First-principles data

[GGA-PBEsol] Al2Ni [P-3m1]: lattice parameter a = 2.781 Å, unit-cell edge length c = 6.053 Å, ρ_calc = 4.614 g cm⁻³, mean distance to the closest neighbouring atom = 2.453 Å, smallest interatomic separation = 2.453 Å
[GGA-PBE] MgCdO2 [P4/mmm]: theoretical smallest valence-to-conduction band gap at the same k-point = 1.946 eV
[optB88-vdW] trigonal WTaSSe3 [P3m1] (remark: doubtful): density of electronic states g(E) within roughly 0.4 eV on either side of the Fermi level = 0.386 states/eV per atom
[GW (G₀W₀@PBE)] monoclinic Tl3AsSe2S [Cm]: theoretical E_gap = 1.2 eV
[RPBE] trigonal Ge5Si(11-20) surface [P3m1], film thickness: 8.1 Å, termination: H: electron affinity = 3.4 eV
[rev-vdW-DF2] monoclinic ZrHf3Se8 [P2/m], 2D sheet, N = 2 layers: electron affinity = 5.3 eV
[GGA-PBEsol] monoclinic HgZn2Mg3O6 [C2]: smallest interatomic separation = 1.968 Å
[PW91] InGaNSb [R3m], (11-20) surface, 9.7 Å film: surface energy = 0.3 J m⁻²